Computed values

Q: What does rev-vdW-DF2 give for O–O bond cleavage (O₂* → 2 O*) on Ir(111) at a Cp precoverage of 1.9 per nm² (slab area 1.61 × 10⁻¹⁴ cm² per cell) (remark: the layer has a lower arrangement that the search missed)?
A: The oxygen–oxygen distance in the transition structure (bond being broken) is 1.67 Å, the absolute value of the transition-state imaginary frequency, frozen slab is 373 cm⁻¹, the total net Bader charge of the adsorbed species in the TS geometry is -0.94 e and the zero-point energy correction to the forward activation energy is -0.03 eV.